We ran GGA-PBEsol on cubic magnesium beryllium carbide Mg3BeC2 [Pn-3m] (remark: doubtful) and found that its mean clamped-ion dielectric constant is 8.870 and its n_avg (long-wavelength limit, mean over directions) is 2.978. When a (001)-oriented slab of yttrium silver sulfide YAgS2 (about 12 Å thick (on the ordered crystal's own axes)) is calculated with GGA-PBEsol, the electron affinity is 3.7 eV. We ran r²SCAN on a (11-20)-oriented surface of trigonal FeCo3Ni2 intermetallic [P3m1] (7.4 Å film) and found that its γ_surf is 2.5 J/m². We ran r²SCAN on a (010)-oriented surface of orthorhombic Mg5Rh6Bi intermetallic [Cmmm] (13.2 Å film) and found that its density of states within about 0.2 eV of the Fermi energy is 0.419 states/eV per atom. We ran r²SCAN on Ta2W4GaB7 [C2] and found that its average distance from B to its 2 nearest neighbors is 1.875 angstrom and its average distance from Ga to its 2 nearest neighbors is 2.035 angstrom. We ran r2SCAN+SOC on a (110)-oriented surface of monoclinic Pt2Pd2Sn intermetallic [C2/m] (10.2 Å film) and found that its density of states within about 0.2 eV of the Fermi energy is 0.711 states/eV per atom. We ran r²SCAN on F substituting for O (F_O) in tetragonal ClOY [P4/nmm] (1 in 8) and found that its calculated widest band gap in the vicinity of the Fermi level is 5.095 eV and its calculated occupied-unoccupied gap is 0.000 eV. When a tetragonal calcium lanthanum cobalt phosphide CaLaCo4P4(101) slab [P4/mmm] (14.2 Å film) is calculated with r²SCAN, the average nearest-neighbor distance ⟨dNN⟩ is 2.331 angstrom, the extent of the slab's atomic coordinates along the surface normal is 13.41 angstrom and the minimum interatomic distance is 2.087 angstrom. When monoclinic B2Li2S3Se [C2] is calculated with GGA-PBEsol, the mean atomic volume is 15 Å³ per atom. When the (110) surface of NaCdAs [F-43m] (18.4 Å film) is calculated with GGA-PBEsol, the electron affinity is 3.6 eV. We ran HSE on the (11-20) surface of Ga3AlP2Sb2 [R3m] (10.2 Å film) and found that its ionization energy is 5.2 eV. We ran revTPSS on orthorhombic lanthanum bismuth indium oxide LaBiIn2O6 [Pmn21] (remark: doubtful: it includes the strain energy of another functional's geometry) and found that its formation energy is -2.0 eV per atom. When a neutral Ti vacancy defect (Vac_Ti) (site 2 of 2) in tetragonal titanium tantalum antimonide Ti5TaSb2 [P-4m2] (32-atom cell) is calculated with r²SCAN, the average outward relaxation of the first-neighbor shell around the defect is 0.014 angstrom and the largest host-atom relaxation distance is 0.192 angstrom. We ran r²SCAN on orthorhombic InOPZn [Pmc21] and found that its calculated bandgap is 0.0 eV. When a two-dimensional (2D) nanosheet of monoclinic indium gallium telluride InGa2Te3 [Cm] (1 layer) is calculated with HSEsol+SOC, the ionization energy is 5.4 eV. We ran GGA-PBEsol on a (110)-oriented surface of cubic YScAgZn intermetallic [F-43m] (7.3 Å film) and found that its γ_surf is 1.2 J/m².